Computed values

| Compound | Space group | Case | Theory | Energy relative to the unstrained structure [meV/atom] | Shearing stress [GPa] |
|---|---|---|---|---|---|
| cubic TiS2 | Fd-3m | +1.12% shear strain between [001] and [110] | GFN1-xTB (tight binding) | 0.182 | 0.278 |